Relaxed structures from a DFT study of the aqueous cleavage of the Si-O bond of Si(OH)3-OSi(OH)3 (a cluster model of SiO2) by HF; 1 further explicit water

They can include metastable forms and fragments. Learned potentials proposed many of the starting structures.

The reactants' complex (1 F, 9 H, 8 O and 2 Si atoms, singlet), relaxed in B3LYP-D4 in a continuum of water:
20
pbc="F F F"
O 1.937 -0.113 1.147
Si 0.391 -0.422 1.507
O -0.052 -1.976 1.111
O 0.284 -0.183 3.112
O -0.656 0.476 0.667
Si -1.287 1.17 -0.669
O -0.088 1.719 -1.622
O -2.28 0.105 -1.402
O -2.259 2.426 -0.292
F -1.669 -2.514 -0.682
O 2.324 0.427 -1.483
H 2.17 0.049 0.198
H 0.439 -2.73 1.475
H -0.538 -0.407 3.573
H 0.783 1.252 -1.632
H -2.135 -0.849 -1.244
H -1.85 3.273 -0.057
H -1.019 -2.348 0.043
H 2.421 -0.349 -2.06
H 3.084 0.995 -1.69

The products' complex (1 F, 9 H, 8 O and 2 Si atoms, singlet), relaxed in B3LYP-D4 in a continuum of water:
20
pbc="F F F"
O -1.027 -2.132 -0.811
Si -0.479 -1.976 0.712
O -0.763 -3.431 1.39
O -1.26 -0.755 1.515
O 1.107 -1.61 0.815
Si 0.852 2.126 0.477
O 1.321 0.87 -0.445
O -0.493 1.842 1.323
O 0.598 3.516 -0.325
F 2.094 2.329 1.481
O -0.252 -0.028 -2.415
H -0.815 -1.41 -1.449
H -0.59 -3.553 2.335
H -2.23 -0.772 1.542
H 0.776 0.616 -1.239
H -0.788 0.905 1.45
H 1.318 3.919 -0.833
H 0.202 -0.27 -3.239
H -0.962 0.579 -2.683
H 1.389 -0.766 0.4

An intermediate (1 F, 9 H, 8 O and 2 Si atoms, singlet), relaxed in B3LYP-D4 in a continuum of water:
20
pbc="F F F"
O 2.267 0.171 2.216
Si 1.059 -0.554 1.387
O 1.609 -1.677 0.321
O 0.139 -1.349 2.476
O 0.26 0.515 0.49
Si -1.179 1.056 -0.105
O -0.31 1.02 -1.832
O -2.236 -0.063 -0.728
O -1.356 2.675 -0.41
F -1.942 1.123 1.405
O 0.901 -1.233 -2.31
H 2.857 0.782 1.749
H 2.183 -2.397 0.622
H -0.242 -0.859 3.221
H -0.862 1.278 -2.589
H -2.927 -0.337 -0.107
H -1.837 3.153 0.282
H 0.133 0.136 -2.068
H 1.192 -1.511 -1.411
H 0.291 -1.926 -2.607

An intermediate (1 F, 9 H, 8 O and 2 Si atoms, singlet), relaxed in B3LYP-D4 in a continuum of water:
20
pbc="F F F"
O 0.644 -2.743 1.314
Si 0.101 -1.674 0.2
O -1.548 -1.689 0.379
O 0.565 -2.162 -1.294
O 0.538 -0.155 0.456
Si 0.989 1.289 -0.396
O -0.589 1.915 -0.082
O 2.229 1.637 0.669
O 1.253 0.423 -1.816
F 1.324 2.765 -1.212
O -2.497 0.709 0.79
H 1.567 -3.034 1.263
H -2.046 -2.52 0.391
H 0.865 -1.385 -1.82
H -0.788 2.793 -0.443
H 2.333 0.956 1.349
H 1.513 0.959 -2.578
H -2.599 0.881 1.742
H -1.599 1.301 0.4
H -2.257 -0.265 0.688

An intermediate (1 F, 9 H, 8 O and 2 Si atoms, singlet), relaxed in B3LYP-D4 in a continuum of water:
20
pbc="F F F"
O 0.393 -1.765 -1.951
Si -0.4 -1.56 -0.54
O -0.126 -2.858 0.4
O -2.025 -1.509 -0.652
O 0.191 -0.2 0.228
Si 0.118 1.656 -0.489
O -0.646 2.01 0.938
O 1.77 1.654 -0.536
O -0.731 0.901 -1.705
F 0.004 3.195 -1.139
O 0.835 -0.338 2.706
H 0.382 -1.008 -2.558
H 0.779 -3.181 0.518
H -2.391 -0.713 -1.067
H -0.866 2.947 1.047
H 2.202 0.837 -0.251
H -1.017 1.461 -2.441
H 0.119 -0.003 3.271
H 0.43 -0.271 1.222
H 0.978 -1.253 2.998
